{"compound": "bare Ta(110) substrate", "system": "ordered monolayer of the amine C4H11N (R-NH2 → RNH2*, R = butyl), grafting density 5.21 molecules/nm², 2 per simulation cell", "method": "rev-vdW-DF2", "remark": "not checked against measurements", "reaction energy per molecule relative to the uncoated surface and gas-phase molecules (negative = favorable) [eV]": -1.17, "ΔE_rxn per unit area (vs uncoated surface + gas, negative if exothermic) [eV/nm²]": -6.1, "substrate work function before coating [eV]": 5.00}
{"compound": "fully OH-capped 4H-SiC(0001) surface, one OH per topmost Si", "system": "ordered monolayer of the silanetriol C6H3F5O3Si (O-H* + R-Si(OH)3 → O-Si(OH)2R* + H2O, R = pentafluorophenyl), grafting density 3.49 molecules/nm², 2 per simulation cell", "method": "rev-vdW-DF2", "remark": "not checked against measurements; on the hexagonally stacked one of this polytype's two terraces; the silanes aren't cross-linked", "reaction energy per molecule relative to the uncoated surface and gas-phase molecules (negative = favorable) [eV]": -0.31, "ΔE_rxn per unit area (vs uncoated surface + gas, negative if exothermic) [eV/nm²]": -1.1}
{"compound": "bare wurtzite ZnO(10-10)", "system": "ordered monolayer of the alcohol C4H10O (R-OH → RO* + H*, R = butyl, H* on a surface anion), 2.98 molecules per nm², 1 per cell", "method": "r²SCAN+rVV10 on rev-vdW-DF2 geometries", "remark": "not checked against measurements", "reaction energy per molecule relative to the uncoated surface and gas-phase molecules (negative = favorable) [eV]": -1.77}
{"compound": "bare rutile TiO2(110)", "system": "ordered monolayer of the carboxylic acid C7H5F9O2 (R-COOH → RCOO* + H*, R = 1H,1H,2H,2H-perfluorohexyl, H* on a surface anion), grafting density 3.49 molecules/nm², 2 per simulation cell", "method": "rev-vdW-DF2", "remark": "not checked against measurements; sensitive to the slab's thickness; protons moved, so the layer isn't quite the equation's product", "reaction energy per molecule relative to the uncoated surface and gas-phase molecules (negative = favorable) [eV]": -1.97, "ΔE_rxn per unit area (vs uncoated surface + gas, negative if exothermic) [eV/nm²]": -6.8}
{"compound": "bare Pt(111) substrate", "system": "ordered monolayer of the phosphonic acid C12H11O3P (R-PO(OH)2 → RPO3H* + ½ H2, R = biphenyl-4-yl), grafting density 3.75 molecules/nm², 1 per simulation cell", "method": "r²SCAN+rVV10 on rev-vdW-DF2 geometries", "remark": "not checked against measurements", "reaction energy per molecule relative to the uncoated surface and gas-phase molecules (negative = favorable) [eV]": -1.70, "substrate work function before coating [eV]": 5.85}
{"compound": "bare Ir(111)", "system": "ordered monolayer of the phosphonic acid C18H39O3P (R-PO(OH)2 → RPO3H* + ½ H2, R = octadecyl), 5.24 molecules per nm², 1 per cell", "method": "rev-vdW-DF2", "remark": "not checked against measurements; a thicker slab probably binds a little more strongly", "reaction energy per molecule relative to the uncoated surface and gas-phase molecules (negative = favorable) [eV]": -2.60, "ΔE_rxn per unit area (vs uncoated surface + gas, negative if exothermic) [eV/nm²]": -13.6}
{"compound": "uncoated GaN(10-10) substrate", "system": "ordered monolayer of the phosphonic acid C6H6F9O3P (R-PO(OH)2 → RPO3H* + H*, R = 1H,1H,2H,2H-perfluorohexyl, H* on a surface anion), grafting density 3.04 molecules/nm², 1 per simulation cell", "method": "optB88-vdW on rev-vdW-DF2 geometries", "remark": "not checked against measurements; protons moved, so the layer isn't quite the equation's product", "reaction energy per molecule relative to the uncoated surface and gas-phase molecules (negative = favorable) [eV]": -5.97}
{"compound": "bare Al(111) substrate", "system": "ordered monolayer of the phosphonic acid C7H9O3P (R-PO(OH)2 → RPO3H* + ½ H2, R = benzyl), grafting density 4.15 molecules/nm², 2 per simulation cell", "method": "rev-vdW-DF2", "remark": "not checked against measurements; a thicker slab binds a little more weakly", "reaction energy per molecule relative to the uncoated surface and gas-phase molecules (negative = favorable) [eV]": -2.76, "ΔE_rxn per unit area (vs uncoated surface + gas, negative if exothermic) [eV/nm²]": -11.5}
{"compound": "bare rutile GeO2(110)", "system": "ordered monolayer of C6H6O (R-OH → RO* + H*, R = phenyl, H* on a surface anion), 3.74 molecules per nm², 2 per cell", "method": "BEEF-vdW on rev-vdW-DF2 geometries", "remark": "not checked against measurements; sensitive to the slab's thickness", "reaction energy per molecule relative to the uncoated surface and gas-phase molecules (negative = favorable) [eV]": -0.98}
{"compound": "bare Ru(0001) substrate", "system": "ordered monolayer of the alkyne C12H5F17 (R-C≡CH → RCC* + ½ H2, R = 1H,1H,2H,2H-perfluorodecyl), grafting density 2.27 molecules/nm², 1 per simulation cell", "method": "rev-vdW-DF2", "remark": "not checked against measurements", "reaction energy per molecule relative to the uncoated surface and gas-phase molecules (negative = favorable) [eV]": -3.19, "ΔE_rxn per unit area (vs uncoated surface + gas, negative if exothermic) [eV/nm²]": -7.2, "substrate work function before coating [eV]": 5.34}
{"compound": "bare Rh(111) substrate", "system": "ordered monolayer of the carboxylic acid C7H5F9O2 (R-COOH → RCOO* + ½ H2, R = 1H,1H,2H,2H-perfluorohexyl), grafting density 2.3 molecules/nm², 1 per simulation cell", "method": "BEEF-vdW on rev-vdW-DF2 geometries", "remark": "not checked against measurements", "reaction energy per molecule relative to the uncoated surface and gas-phase molecules (negative = favorable) [eV]": -0.97, "substrate work function before coating [eV]": 5.36}
{"compound": "uncoated NiAl(110) substrate", "system": "ordered monolayer of C6H6O (R-OH → RO* + ½ H2, R = phenyl), grafting density 4.33 molecules/nm², 2 per simulation cell", "method": "rev-vdW-DF2", "remark": "not checked against measurements", "reaction energy per molecule relative to the uncoated surface and gas-phase molecules (negative = favorable) [eV]": -1.19, "ΔE_rxn per unit area (vs uncoated surface + gas, negative if exothermic) [eV/nm²]": -5.1, "substrate work function before coating [eV]": 4.92}
{"compound": "bare θ-TaN(0001), ending in Ta", "system": "ordered monolayer of the amine C10H6F17N (R-NH2 → RNH2*, R = 1H,1H,2H,2H-perfluorodecyl), grafting density 3.84 molecules/nm², 2 per simulation cell", "method": "r²SCAN+rVV10 on rev-vdW-DF2 geometries", "remark": "not checked against measurements; the uncoated surface has a lower, rebuilt form", "reaction energy per molecule relative to the uncoated surface and gas-phase molecules (negative = favorable) [eV]": -2.11}
{"compound": "bare Ni(111) substrate", "system": "ordered monolayer of the phosphonic acid C8H19O3P (R-PO(OH)2 → RPO3H* + ½ H2, R = octyl), grafting density 3.21 molecules/nm², 1 per simulation cell", "method": "optB88-vdW on rev-vdW-DF2 geometries", "remark": "not checked against measurements", "reaction energy per molecule relative to the uncoated surface and gas-phase molecules (negative = favorable) [eV]": -2.41}
{"compound": "bare Ag(111) substrate", "system": "ordered monolayer of the sulfonic acid C6H6O3S (R-SO3H → RSO3* + ½ H2, R = phenyl), grafting density 3.47 molecules/nm², 1 per simulation cell", "method": "rev-vdW-DF2", "remark": "not checked against measurements", "reaction energy per molecule relative to the uncoated surface and gas-phase molecules (negative = favorable) [eV]": -1.02, "ΔE_rxn per unit area (vs uncoated surface + gas, negative if exothermic) [eV/nm²]": -3.5, "substrate work function before coating [eV]": 4.76}
{"compound": "bare TiN(100)", "system": "ordered monolayer of the alcohol C4H10O (R-OH → RO* + ½ H2, R = butyl), 3.2 molecules per nm², 2 per cell", "method": "optB88-vdW on rev-vdW-DF2 geometries", "remark": "not checked against measurements", "reaction energy per molecule relative to the uncoated surface and gas-phase molecules (negative = favorable) [eV]": -1.88}
{"compound": "bare WC(0001), ending in W", "system": "ordered monolayer of the phosphonic acid C8H19O3P (R-PO(OH)2 → RPO3H* + ½ H2, R = octyl), grafting density 3.42 molecules/nm², 1 per simulation cell", "method": "r²SCAN+rVV10 on rev-vdW-DF2 geometries", "remark": "not checked against measurements", "reaction energy per molecule relative to the uncoated surface and gas-phase molecules (negative = favorable) [eV]": -3.22, "substrate work function before coating [eV]": 5.14}
{"compound": "bare Nb(110) substrate", "system": "ordered monolayer of the amine C4H11N (R-NH2 → RNH2*, R = butyl), grafting density 3.72 molecules/nm², 2 per simulation cell", "method": "optB88-vdW on rev-vdW-DF2 geometries", "remark": "not checked against measurements", "reaction energy per molecule relative to the uncoated surface and gas-phase molecules (negative = favorable) [eV]": -1.36}
{"compound": "bare RuAl(110)", "system": "ordered monolayer of the thiol C7H8S (R-SH → RS* + ½ H2, R = benzyl), 3.19 molecules per nm², 2 per cell", "method": "optB88-vdW on rev-vdW-DF2 geometries", "remark": "not checked against measurements; r2SCAN+rVV10's magnetism here may be an artefact; a ring has leant over, and binds through its carbons", "reaction energy per molecule relative to the uncoated surface and gas-phase molecules (negative = favorable) [eV]": -2.73}